formula & space group & case & theory & remark & result & experiment \\
\hline
altaite (lead telluride) & - & - & r2SCAN+rVV10 & - & K$_{0}$ 45 GPa & bulk modulus 38.9 GPa (NaCl-type, 298 K, X-ray diffraction) \\
rhombohedral Sc$_{2}$PS & R$\bar{3}$m, No. 166 & - & r2SCAN & - & net magnetization 0.0 μ_B/atom & - \\
cubic ZnAuLi$_{2}$ & F$\bar{4}$3m, No. 216 & - & r2SCAN & - & elastic shear modulus 22 GPa; E-modulus 59 GPa & - \\
InSbTe & Pnma & (201) surface & r2SCAN+rVV10 & may be polar & surface energy σ 0.5 J/m² & - \\
double perovskite YNMO & - & - & HSE06 & - & theoretical direct gap E$_{g}$^dir 3.33 eV & - \\
monoclinic Al$_{2}$Co$_{3}$B$_{2}$ & P2/m, No. 10 & (101) facet & r2SCAN & - & surface energy σ 2.1 J/m² & - \\
Pt8Si2B & C2/m & - & r2SCAN & - & formation energy -0.5 eV/atom & - \\
HfO2 & Pca21 & (210) surface & r2SCAN & - & surface energy σ 1.6 J/m² & - \\
monoclinic SnPN$_{3}$ & P2$_{1}$, No. 4 & - & r2SCAN & - & theoretical density 4.69 g/cm^3; decomposition energy (negative if stable) 202 meV per atom; E$_{coh}$ per atom 4.33 eV/atom & - \\
tetragonal ordered BeTe$_{0.5}$Se$_{0.5}$ & I$\bar{4}$2d, No. 122 & - & HSE06+D3 & - & formation energy -0.7 eV/atom & - \\
monoclinic VB$_{2}$O$_{4}$ & P2$_{1}$/c, No. 14 & - & r2SCAN+U+rVV10 & - & formation energy -2.5 eV/atom & - \\
antiperovskite Sr3PbO & Pm-3m & - & r2SCAN & - & K$_{0}$ 47 GPa & - \\
monoclinic Sc$_{6}$SbSe$_{4}$ & C2/m, No. 12 & (131) facet & r2SCAN & - & work function Φ 3.1 eV & - \\
Bi7Ta3O18 & C2/m & (20-1) surface & r2SCAN & - & ionisation energy 4.7 eV & - \\
defect chalcopyrite zinc gallium telluride & I$\bar{4}$, No. 82 & - & r2SCAN+rVV10 & - & lowest Γ-point optical vibrational wavenumber 61 cm^-1; highest zone-centre phonon wavenumber with the longitudinal-optical (LO) correction 226 cm^-1; reciprocal effective permittivity for polarons (1/ε∞ − 1/ε0) 0.0242 & - \\
monoclinic Ga$_{2}$Si$_{2}$O$_{7}$ & C2/c, No. 15 & temperature: 300, grain: 50 & Boltzmann equation in r2SCAN & - & average lattice thermal conductivity at room temperature from the Boltzmann transport equation with r2SCAN 12.80 W m⁻¹ K⁻¹; mean relative spectral width of the phonon modes at room temperature from Boltzmann transport theory at the r²SCAN level 1.23 %; r2SCAN BTE coherent share of κ$_{lat}$ at room temperature 3.02 %; direction-averaged κ$_{L}$ (r2SCAN, 300 K, 50 nm grains) 5 W m⁻¹ K⁻¹ & - \\